According to PET-MAD-S 1.6 (machine-learned potential), potassium mercury fluoride (KHgF) (P4/nmm) has a bulk elastic modulus of 21 GPa.
At the DFT (PBEsol) level, Ca₄Rh₂NiPdZn₂ (Cm) shows a bulk elastic modulus of 76 GPa.